Crystal; Symmetry; expt.; Theory; Remark; Result
CoC; P6₃/mmc, No. 194; -; r2SCAN+rVV10; -; "maximum magnetic moment on an individual atom 0.93 μB; saturation magnetization 0.78 T; absolute value of the spin polarization at EF 7 %; E(lowest non-FM order) − E(FM) 5 meV per magnetic atom"
Sc₅C₃As; C2/m, No. 12; -; r2SCAN; the magnetic order is undecided; "maximum magnetic moment on an individual atom 0.15 μB; saturation magnetization 0.00 T; absolute value of the spin polarization at EF 0.00 %; E(lowest non-FM order) − E(FM) -4 meV per magnetic atom"
MgSc₅Si; C2/m, No. 12; -; r2SCAN; -; "maximum magnetic moment on an individual atom 0.51 μB; saturation magnetization 0.11 T; absolute value of the spin polarization at EF 1 %"
NiAuO2(NO3); Cmme; -; r2SCAN+rVV10; -; "maximum magnetic moment on an individual atom 1.56 μB; saturation magnetization 0.00 T; E(lowest non-FM order) − E(FM) -37 meV per magnetic atom"
BiFe; P4/nmm, No. 129; -; r2SCAN+rVV10; -; "maximum magnetic moment on an individual atom 2.75 μB; saturation magnetization 0.00 T; absolute value of the spin polarization at EF 0.00 %; E(lowest non-FM order) − E(FM) -13 meV per magnetic atom"
Ni₂Bi₂O₅; P2₁/c, No. 14; -; r2SCAN+U+rVV10; -; "maximum magnetic moment on an individual atom 1.64 μB; saturation magnetization 0.00 T; E(lowest non-FM order) − E(FM) -56 meV per magnetic atom"
Zn3NiS5; Pmn21; -; r2SCAN+rVV10; the magnetic order is undecided; "maximum magnetic moment on an individual atom 1.27 μB; saturation magnetization 0.00 T; absolute value of the spin polarization at EF 0.00 %; E(lowest non-FM order) − E(FM) -65 meV per magnetic atom"
Cu₆PbO₈; Fm-3m, No. 225; -; r2SCAN+U+rVV10; -; "maximum magnetic moment on an individual atom 0.62 μB; saturation magnetization 0.00 T; E(lowest non-FM order) − E(FM) -53 meV per magnetic atom"
AgNa₂SiO₄; P4/nmm, No. 129; -; r2SCAN; -; "maximum magnetic moment on an individual atom 0.35 μB; saturation magnetization 0.00 T; E(lowest non-FM order) − E(FM) -55 meV per magnetic atom"
ordered KCrTe₁.₇₅Se₀.₂₅; R3m, No. 160; -; HSE06; -; "maximum magnetic moment on an individual atom 3.48 μB; saturation magnetization 0.31 T"
Fe₂O(SO₄)₂·8H₂O; P-1, No. 2; -; r2SCAN+U; -; "maximum magnetic moment on an individual atom 3.73 μB; saturation magnetization 0.00 T; E(lowest non-FM order) − E(FM) -184 meV per magnetic atom"
CoSrO₂; I-42d, No. 122; -; r2SCAN+U; -; "maximum magnetic moment on an individual atom 2.47 μB; saturation magnetization 0.00 T; E(lowest non-FM order) − E(FM) -13 meV per magnetic atom"
V₄SiAs₄; Pmc2₁, No. 26; -; r2SCAN+rVV10; -; "maximum magnetic moment on an individual atom 1.52 μB; saturation magnetization 0.00 T; absolute value of the spin polarization at EF 2 %"
VCrTe₄; Pmn2₁, No. 31; -; r2SCAN+rVV10; -; "maximum magnetic moment on an individual atom 2.99 μB; saturation magnetization 0.38 T; absolute value of the spin polarization at EF 33 %; E(lowest non-FM order) − E(FM) 12 meV per magnetic atom"
Al₂Ni₂O₅; P-1, No. 2; -; r2SCAN+U; -; "maximum magnetic moment on an individual atom 1.68 μB; saturation magnetization 0.00 T; E(lowest non-FM order) − E(FM) -62.2 meV per magnetic atom"
VFe₂O₅; C2/c, No. 15; -; HSE06; -; "maximum magnetic moment on an individual atom 3.99 μB; saturation magnetization 0.00 T; E(lowest non-FM order) − E(FM) -67 meV per magnetic atom"
Mn₂₀Li₇O₄₀; Cm, No. 8; -; r2SCAN+U; the magnetic order is undecided; "maximum magnetic moment on an individual atom 3.42 μB; saturation magnetization 1.11 T; E(lowest non-FM order) − E(FM) 0.0 meV per magnetic atom"
Ta₃FeN₆; Amm2, No. 38; -; r2SCAN; -; "maximum magnetic moment on an individual atom 0.98 μB; saturation magnetization 0.00 T; E(lowest non-FM order) − E(FM) -4 meV per magnetic atom"
TiSc₂S₄; Fd-3m, No. 227; -; r2SCAN; -; "maximum magnetic moment on an individual atom 1.33 μB; saturation magnetization 0.00 T; E(lowest non-FM order) − E(FM) -17 meV per magnetic atom"
ScAl2Mo3O9; P-3; -; r2SCAN+U; -; "maximum magnetic moment on an individual atom 1.72 μB; saturation magnetization 0.00 T; E(lowest non-FM order) − E(FM) -346 meV per magnetic atom"
Fe₃GdSi₂; P6/mmm, No. 191; -; r2SCAN; -; "maximum magnetic moment on an individual atom 7.09 μB; saturation magnetization 0.00 T; absolute value of the spin polarization at EF 0.00 %; E(lowest non-FM order) − E(FM) -114 meV per magnetic atom"
Ni₃SiO₅; R-3, No. 148; -; r2SCAN+U; -; "maximum magnetic moment on an individual atom 1.67 μB; saturation magnetization 0.00 T; E(lowest non-FM order) − E(FM) -54 meV per magnetic atom"
MgCuOF₂; P1, No. 1; -; r2SCAN; -; "maximum magnetic moment on an individual atom 0.60 μB; saturation magnetization 0.00 T; E(lowest non-FM order) − E(FM) -41 meV per magnetic atom"
NiSi2O5; C2/c; -; r2SCAN+U; the magnetic order is undecided; "maximum magnetic moment on an individual atom 1.67 μB; saturation magnetization 0.00 T; E(lowest non-FM order) − E(FM) 0.0 meV per magnetic atom"
Pt2IrO6; Pmn21; -; r2SCAN; -; "maximum magnetic moment on an individual atom 0.23 μB; saturation magnetization 0.00 T; absolute value of the spin polarization at EF 0.00 %; E(lowest non-FM order) − E(FM) -4 meV per magnetic atom"
CoSrN; Pbcm, No. 57; -; PBEsol; the magnetic order is undecided; "maximum magnetic moment on an individual atom 0.52 μB; saturation magnetization 0.00 T; absolute value of the spin polarization at EF 0.00 %; E(lowest non-FM order) − E(FM) -4 meV per magnetic atom"
CoY₄Si₂; Cm, No. 8; -; r2SCAN; the magnetic order is undecided; "maximum magnetic moment on an individual atom 1.49 μB; saturation magnetization 0.00 T; absolute value of the spin polarization at EF 0.00 %; E(lowest non-FM order) − E(FM) -1.4 meV per magnetic atom"
LaMnThOsO7; Imm2; -; r2SCAN+U; -; "maximum magnetic moment on an individual atom 4.22 μB; saturation magnetization 0.00 T; E(lowest non-FM order) − E(FM) -129 meV per magnetic atom"
Y3VC2N2; P63/mmc; -; r2SCAN; -; "maximum magnetic moment on an individual atom 0.46 μB; saturation magnetization 0.00 T; absolute value of the spin polarization at EF 0.00 %; E(lowest non-FM order) − E(FM) -18 meV per magnetic atom"
ZnV₃N; R-3m, No. 166; -; r2SCAN; -; "maximum magnetic moment on an individual atom 1.02 μB; saturation magnetization 0.00 T; absolute value of the spin polarization at EF 0.00 %; E(lowest non-FM order) − E(FM) -30 meV per magnetic atom"
Ca2RhSi; P21/c; -; r2SCAN; the magnetic order is undecided; "maximum magnetic moment on an individual atom 0.06 μB; saturation magnetization 0.03 T; absolute value of the spin polarization at EF 4 %"
Co2MnSi; Imm2; "Co2MnSi (L21, Fm-3m): ordered moment = 3.6 μB (for Mn); Co2MnSi (full Heusler, Fm-3m): saturation magnetisation = 1.27 T"; r2SCAN; -; "maximum magnetic moment on an individual atom 3.18 μB; saturation magnetization 1.56 T; absolute value of the spin polarization at EF 31 %; E(lowest non-FM order) − E(FM) 33 meV per magnetic atom"